Calculated properties

alpha-elemental tin (Fd-3m, cubic) by LAK -> density of states within about 0.4 eV of the Fermi energy 0.034 states/eV per atom